Formula & Symmetry & System & Functional & Remark & Result \\
\hline
bixbyite In2O3 & Ia-3 & Au on In's site, S6-symmetric In site, neutral, 1e20 defects/cm³ & PBEsol (partly with r2SCAN force constants) + T-matrix and Boltzmann transport & the same calculation in r2SCAN missed its lab check & lattice thermal conductivity at 300 K (with only the defect's mass change) 11.8 W/(m K); lattice thermal conductivity at 300 K (with only the defect's force-constant change) 11.9 W/(m K) \\
3C-carborundum & No. 216 & Co in an interstitial position (Co$_\text{i}$), q = +1, 2 unpaired spins, without phonon-carrier scattering & r2SCAN + T-matrix and Boltzmann transport & this method missed its lab check on dopants that give free carriers; the defect's scattering is probably a little low; leaves out scattering by the defect's spin or reorientation; may not be converged in the phonon mesh & lattice thermal conductivity at 300 K (1e17 defects/cm³) 502 W/(m K); lattice thermal conductivity at 300 K (1e18 defects/cm³) 478 W/(m K); lattice thermal conductivity at 300 K (1e19 defects/cm³) 380 W/(m K); lattice thermal conductivity at 300 K (1e20 defects/cm³) 206 W/(m K) \\
wurtzite GaN & P63mc & Cr on Ga's site, neutral, 3 unpaired electrons, averaged over directions & r2SCAN + T-matrix and Boltzmann transport & this method missed its lab check; leaves out scattering by the defect's spin or reorientation & lattice thermal conductivity at 300 K (1e17 defects/cm³) 240 W/(m K); lattice thermal conductivity at 300 K (1e18 defects/cm³) 237 W/(m K); lattice thermal conductivity at 300 K (1e19 defects/cm³) 211 W/(m K); lattice thermal conductivity at 300 K (1e20 defects/cm³) 128 W/(m K); lattice thermal conductivity at 300 K (1e21 defects/cm³) 41.5 W/(m K) \\
beta-Ga2O3 & C2/m & interstitial N, neutral, 1 unpaired electron, averaged over directions & PBEsol (partly with r2SCAN force constants) + T-matrix and Boltzmann transport & the same calculation in r2SCAN missed its lab check; leaves out scattering by the defect's spin or reorientation & lattice thermal conductivity at 300 K (1e17 defects/cm³) 17.0 W/(m K); lattice thermal conductivity at 300 K (1e18 defects/cm³) 16.9 W/(m K); lattice thermal conductivity at 300 K (1e19 defects/cm³) 16.7 W/(m K); lattice thermal conductivity at 300 K (1e20 defects/cm³) 15.1 W/(m K); lattice thermal conductivity at 300 K (1e21 defects/cm³) 9.65 W/(m K) \\
monoclinic zirconium(IV) oxide & No. 14 & Fe in an interstitial position (Fe$_\text{i}$), charge state +3, 3 unpaired electrons, free-carrier scattering neglected, directionally averaged & r2SCAN + T-matrix and Boltzmann transport & this method missed its lab check on dopants that give free carriers; the defect's scattering is probably a little low; leaves out scattering by the defect's spin or reorientation; the host's anharmonic force constants fit less well than usual & lattice thermal conductivity at 300 K (1e17 defects/cm³) 10.8 W/(m K); lattice thermal conductivity at 300 K (1e18 defects/cm³) 10.7 W/(m K); lattice thermal conductivity at 300 K (1e19 defects/cm³) 10.5 W/(m K); lattice thermal conductivity at 300 K (1e20 defects/cm³) 8.72 W/(m K); lattice thermal conductivity at 300 K (1e21 defects/cm³) 4.67 W/(m K) \\
monoclinic HfO2 & P21/c & Ni on Hf's site, charge -2, 2 unpaired electrons, no free-carrier scattering, 1e20 defects/cm³, averaged over directions & PBEsol (partly with r2SCAN force constants) + T-matrix and Boltzmann transport & the same calculation in r2SCAN missed its lab check on dopants that give free carriers; the defect's scattering is probably a little low; leaves out scattering by the defect's spin or reorientation; the host's anharmonic force constants fit less well than usual & lattice thermal conductivity at 300 K (free paths limited by boundaries to 20 nm) 4.66 W/(m K); lattice thermal conductivity at 300 K (free paths limited by boundaries to 100 nm) 6.92 W/(m K); lattice thermal conductivity at 300 K (free paths limited by boundaries to 1000 nm) 9.49 W/(m K) \\
cubic zinc telluride & - & Sn on the Te site (Sn$_\text{Te}$), charge state -2, free-carrier scattering neglected & PBEsol (partly with r2SCAN force constants) + T-matrix and Boltzmann transport & the same calculation in r2SCAN missed its lab check on dopants that give free carriers; the defect's scattering is probably a little low; the change in the bonds probably reaches beyond the atoms calculated & lattice thermal conductivity at 300 K (1e17 defects/cm³) 21.6 W/(m K); lattice thermal conductivity at 300 K (1e18 defects/cm³) 21.5 W/(m K); lattice thermal conductivity at 300 K (1e19 defects/cm³) 20.4 W/(m K); lattice thermal conductivity at 300 K (1e20 defects/cm³) 14.9 W/(m K); lattice thermal conductivity at 300 K (1e21 defects/cm³) 6.38 W/(m K) \\